Task: estimate the r2SCAN+D3(BJ) result for ordered BaSe0.75Te0.25 [No. 139] (remark: without LO-TO splitting).
Answer: highest phonon wavenumber at q = 0 (without LO–TO splitting) 135 1/cm

Task: estimate the PBEsol result for MgPbCdZnTe4 [No. 10] (keeping the MgPbCdSnTe4 lattice).
Answer: lowest q = 0 optical phonon frequency ν_opt (minus sign if imaginary) -64.86 1/cm

Task: estimate the MACE-MPA-0+D3(BJ) (machine-learned potential) result for ZrSe2Br2 [No. 12] (biaxial ε∥ = -1.2%, (001) plane).
Answer: atomic volume 26.9 Å3/atom

Q: What does PET-OMat-S (machine-learned potential) give for WRh [No. 51]?
A: The atomic volume is 14.9 Å3/atom.

Q: What does PET-OMAD-S (machine-learned potential) give for ordered Sn0.25Ge0.125Si0.625 [No. 35]?
A: The atomic volume is 23.5 Å3/atom.

Q: What does PBEsol give for Cd3Sc3As3Se2S [No. 8] (remark: doubtful: it relaxed to a cell whose proportions differ from the given one's by over 8%)?
A: The directionally averaged hole effective mass (harmonic mean) is 1.611 m₀, the GH is 10.15 GPa, the isotropic Young's modulus in the Voigt–Reuss–Hill (VRH) scheme is 28.69 GPa, the highest Γ-point phonon frequency of the simulation cell is 324.8 1/cm, the alloy formation enthalpy from the R3m parent compounds CdScAsS and CdScAsSe is -0.099 meV atom⁻¹ and the Poisson's ratio from the Hill-averaged bulk and shear moduli is 0.414.

Q: What does MACE-MPA-0 (machine-learned potential) give for Pt4ZnGa3Ge4 [No. 215]?
A: The atomic volume is 18.0 Å3/atom.

Task: estimate the LDA+U result for Ti8CO [No. 225].
Answer: atomic volume 14.9 Å3/atom

Q: What does PBEsol give for Fr4CuBr3 [Cmmm]?
A: The atomic volume is 48.9 Å3/atom.

Task: estimate the r2SCAN result for LiInZrSe3 [No. 11].
Answer: lowest q = 0 optical phonon frequency ν_opt (minus sign if imaginary) 27.07 1/cm

Q: What does PBEsol give for Zr4AgZn3 [No. 123]?
A: The DOS near EF (about ±0.2 eV) is 0.556 states/eV per atom, the GH is 36.56 GPa, the isotropic Young's modulus in the Voigt–Reuss–Hill (VRH) scheme is 99.42 GPa, the elastic constant C11 is 140.8 GPa, the elastic constant C12 is 101.4 GPa and the elastic constant C13 is 110.5 GPa.

Task: estimate the HSE06 result for Ti3Ru2Zn [No. 123].
Answer: E_form -0.71 eV per atom

Q: What does r2SCAN give for Ti2SiN [No. 194]?
A: The ρ_calc is 4.681 g/cm^3, the mean nearest-neighbour (NN) spacing is 2.226 Å, the lattice parameter along the a axis is 2.971 Å, the length of lattice vector c is 12.79 Å and the mean Si-site bond distance (CN = 12) is 2.807 Å.

Task: estimate the PBEsol result for RbKCaSnO4 [P2/m] (-3% biaxial strain in the (001) plane).
Answer: computed band gap Eg 2.33 eV

Q: What does PET-OMAD-S+D3(BJ) (machine-learned potential) give for hexagonal lithium peroxide (uniaxial [11-20] strain of -1.5%, laterally clamped)?
A: The energy relative to the unstrained structure is 1.020 meV atom⁻¹ and the uniaxial stress σ (positive in tension) is -2.873 GPa.

Task: estimate the r2SCAN+SOC result for Cs2AgAuTiS4 [No. 21] (under 1.5 GPa).
Answer: atomic volume 26.5 Å3/atom